{"compound": "cyclo-[C(C(C)(CH3))CHCHC(CH3)CHCH] on Ru(0001)", "method": "rev-vdW-DF2", "minimum adsorbate–surface C–Ru distance [angstrom]": 2.02, "longest C-C bond length in the adsorbate [angstrom]": 1.51}